First-principles data

Zr3O(061) slab (space group Cmc21, no. 36)
functional: GGA-PBEsol
surface energy: 1.82 J/m2

LiCdZnInTe4(100) slab (space group I-4, no. 82)
functional: r²SCAN
surface energy: 0.48 J/m2

beryllium oxide(110) slab (space group F-43m, no. 216)
functional: r²SCAN
surface energy: 1.66 J/m2

MnCo8(301) slab (space group I4/mmm, no. 139)
functional: r²SCAN
surface energy: 2.38 J/m2